First-principles data

monoclinic iridium platinum silicide IrPtSi2 (P21/m); rev-vdW-DF2; density of states within about 0.4 eV of the Fermi level: 0.164 states/eV per atom
CoFe (R-3m), (11-20) surface, 8.9 Å film; DFT (PBE); magnetic moment: 2.20 μB per atom
tetragonal strontium palladium germanide SrPd2Ge2 (I4/mmm), La_Sr, substitution level 1/5; DFT (PBEsol); density of states within about 0.4 eV of the Fermi level: 0.554 states/eV per atom
Li2S (Immm), P substituting for S, under +3.6% of biaxial strain in the (110) plane, 1 in 8; DFT (PBE); net spin moment of the cell: 1 μB; largest spin moment on one atom: 0.246 μB
AgBiCrMoO8 (I-4); MACE-MPA-0 (machine-learned potential); volume: 13.7 Å³ per atom
Te (Pm-3m); WC; density of states within about 0.4 eV of the Fermi level: 0.584 states/eV per atom
Ag-Au compound AgAu, (101) surface slab, around 10 Å thick, {111} surface in the parent cubic setting, substitutional Pt on the outermost Ag sites; DFT (PBE); mean distance to the nearest neighbour: 2.855 Å; height between the outermost atoms: 7.197 Å; distance from a replaced site to the nearest atom of the rest of the film: 2.819 Å
trigonal hafnium zirconium sulfide HfZr2S6 (P-3m1), (11-20)-oriented surface, 7.0 Å thick film; DFT (PBE); electron affinity: 4.72 eV
monoclinic thorium sulfide ThS3 (P21/m); DFT (LDA) (remark: doubtful); electron effective mass: 0.68 electron masses
trigonal GeSiC (P3m1), (11-20)-oriented surface, 8.2 Å thick film; DFT (PBEsol); density of states within about 0.2 eV of the Fermi level: 0.262 states/eV per atom
face-centered cubic cobalt; DFT (PBE); magnetic moment: 1.66 μB per atom; vs experiment: saturation moment per atom = 1.7 μB (fcc, bulk phase value)
hexagonal Mg-Cd compound MgCd5 (P-62m); DFT (PBEsol); volume: 20.6 Å³ per atom
hexagonal Ti-Ni-Cd compound TiNiCd (P-62m); MACE-MPA-0 (machine-learned potential); formation energy: -0.09 eV per atom
monoclinic ZnLi2SiGeO6 (P2); PBE0@PBE; calculated band gap: 6.07 eV
WMoN2 (Pmm2), Bi substituting for W, 1 in 8; DFT (PBE); density of states within about 0.4 eV of the Fermi level: 0.462 states/eV per atom
tetragonal tantalum tetratelluride (P4/mcc), (110)-oriented surface, 9.2 Å thick film; DFT (LDA); work function: 4.21 eV
triclinic Bi2Sb4Se2Te7 (P1), V_Te^{0} (site 2 of 7), periodic cell with 30 atoms; r2SCAN+rVV10; calculated widest gap near the Fermi level: 0.364 eV; calculated gap between filled and empty levels: 0.364 eV
monoclinic indium gallium aluminum phosphide InGa2Al3P6 (Cm); revPBE (remark: doubtful: it includes the strain energy of another functional's geometry); energy of mixing from GaAlP2 and InAlP2 in the R3m structure: -0.655 meV/atom
tetragonal ordered Ba0.5Sr0.5TiO3 (I4mm), N_O (6-fold site), substitution level 1/18; DFT (PBEsol); net spin moment of the cell: 1 μB; largest spin moment on one atom: 0.517 μB
cubic Al-Ag compound Al3Ag (Pm-3m), (111)-oriented surface, 14.1 Å thick film; DFT (PBE); mean distance to the nearest neighbour: 2.864 Å; distance between the film's outermost nuclei: 12.20 Å; shortest distance between two atoms: 2.852 Å
C15 Fe2Lu, Mn_Fe, substitution level 1/16; DFT (PBE); density of states within about 0.4 eV of the Fermi level: 0.970 states/eV per atom; spin polarisation near the Fermi level: -5.93 %; net spin moment of the cell: 22.98 μB; largest spin moment on one atom: 1.834 μB
rock-salt LaS (Fm-3m), (001) surface, 11.6 Å film; DFT (PBEsol); density of states within about 0.2 eV of the Fermi level: 0.548 states/eV per atom
trigonal ordered Mg0.25Hg0.25Zn0.5S (P3m1), N_S (next to 1 Hg and 3 Zn), 6.25% N doping; DFT (PBEsol) (remark: doubtful: the moment doesn't fit the electron count, so bands are partly filled on this k-mesh); net spin moment of the cell: 0.554 μB; largest spin moment on one atom: 0.064 μB
HfVSi4 (Amm2), (010) surface, 8.9 Å film; DFT (r2SCAN); density of states within about 0.2 eV of the Fermi level: 0.455 states/eV per atom